{"compound": "K₃TbDy₂O₆", "space_group": "C2/m", "method": "r2SCAN", "distance to the next valence band [eV]": 0.00}
{"compound": "PbTcO₄I", "space_group": "C2/m", "method": "r²SCAN+rVV10", "distance to the next valence band [eV]": 0.48}
{"compound": "C16H8S4Se4", "space_group": "P-1", "method": "r²SCAN+rVV10", "distance to the next valence band [eV]": 0.03}
{"compound": "MgSn₂O₂(PO₄)₂", "space_group": "Fdd2", "method": "r2SCAN", "distance to the next valence band [eV]": 0.00}
{"compound": "calcium triphosphide", "space_group": "C2/m", "method": "r2SCAN", "distance to the next valence band [eV]": 0.53}
{"compound": "Ga₄GeSb₂Te", "space_group": "I-42m", "method": "r²SCAN+rVV10", "distance to the next valence band [eV]": 0.00}
{"compound": "CuScS₂", "space_group": "R3m", "method": "r2SCAN", "distance to the next valence band [eV]": 0.00}
{"compound": "lanthanum magnesium borate", "space_group": "P2₁/c", "method": "r2SCAN", "distance to the next valence band [eV]": 0.00}
{"compound": "Na2AgYCl6", "space_group": "R3", "method": "r²SCAN+rVV10", "distance to the next valence band [eV]": 0.00}
{"compound": "CsLuNb₆Cl₁₈", "space_group": "P-31c", "method": "r2SCAN", "distance to the next valence band [eV]": 0.05}
{"compound": "Ba2PbCeO6", "space_group": "R-3", "method": "r2SCAN", "distance to the next valence band [eV]": 0.00}
{"compound": "lead hexaaluminate", "space_group": "P6₃/mmc", "method": "r2SCAN", "distance to the next valence band [eV]": 0.00}
{"compound": "NaLiCu₂I₄", "space_group": "I-42m", "method": "r²SCAN+rVV10", "distance to the next valence band [eV]": 0.00}
{"compound": "Ag2CdIBr3", "space_group": "P1", "method": "r²SCAN+rVV10", "distance to the next valence band [eV]": 0.02}
{"compound": "C₆H₁₄N₈O₂", "space_group": "C2/c", "method": "r²SCAN+rVV10", "distance to the next valence band [eV]": 0.00}
{"compound": "mercury diiodide", "space_group": "Cmc2₁", "method": "r²SCAN+rVV10", "distance to the next valence band [eV]": 0.00}